First-principles data

Na2NiCl2F2 (C2/m)
functional: r2SCAN+U shifted to the HSE06 gap
lowest photon energy with direct absorption coefficient α_dir ≥ 1 μm⁻¹: 5.27 eV
calculated energy difference ΔE (absorption onset minus band gap): 0.59 eV
lowest photon energy with direct absorption coefficient α_dir ≥ 10 μm⁻¹: 5.61 eV
direct optical absorption coefficient α at λ = 589 nm: 0.00 per μm
limiting efficiency of a 0.5-micrometre-thick solar cell based on the direct absorption spectrum: 0.0 %

orthorhombic MoNiGe (Pnma)
functional: r²SCAN
principal component of the electric field gradient at the molybdenum site: 4.21 ×10²¹ V/m²
Mo quadrupolar asymmetry parameter η_Q: 0.25
magnitude of the Mo quadrupole coupling constant: 2.24 MHz
position of the highest-frequency peak in the molybdenum NQR spectrum: 0.663 MHz
principal component of the electric field gradient at the nickel site: 1.27 ×10²¹ V/m²
Ni quadrupolar asymmetry parameter η_Q: 0.66

tetragonal strontium selenate (I4_1/amd)
functional: r²SCAN
principal component of the electric field gradient at the oxygen site: 17.4 ×10²¹ V/m²
O quadrupolar asymmetry parameter η_Q: 0.00
magnitude of the O quadrupole coupling constant: 10.7 MHz
position of the highest-frequency peak in the oxygen NQR spectrum: 3.22 MHz

tetragonal MgNb4Ir5 (P4/mmm)
functional: r²SCAN
remark: metallic, and in good metals electrons carry most of the heat
ratio of bulk to shear moduli (K/G): 2.43
longitudinal sound velocity: 4.99 km s⁻¹
transverse sound velocity: 2.57 km s⁻¹
mean acoustic wave velocity: 2.88 km s⁻¹
Debye temperature θ_D: 343 K
minimum lattice thermal conductivity: 0.90 W/(m K)

orthorhombic La6Cu5Al (Cmmm)
functional: r²SCAN
colour parameter L*: 79
a* (CIELAB colour): -1
colour coordinate b*: 1
chroma C*: 2

hexagonal SrPt3In2 (P6/mmm)
functional: r²SCAN
avg. Bader charge (Sr): 1.45 e
avg. Bader charge (Pt): -0.88 e
avg. Bader charge (In): 0.59 e

TiPdPt2 (P4/mmm)
functional: r²SCAN
unscreened free-electron (Drude) plasma energy: 2.66 eV
lowest unscreened intraband plasma energy over electric-field directions: 2.61 eV
lowest bulk plasmon energy: 21.88 eV
solar-weighted absorptance of an optically thick sample: 38 %
visible light transmission (VLT) through a 10 nm film: 8 %
energy width ΔE of the hyperbolic window: 0.00 eV

Li2TeBr6 (P-31m)
functional: r2SCAN+rVV10
energy above hull (E_hull): 0.0 meV/atom
cohesive energy (E_coh): 2.63 eV per atom
mass per unit volume: 4.19 g/cm³
E_form (SOC): -0.997 eV per atom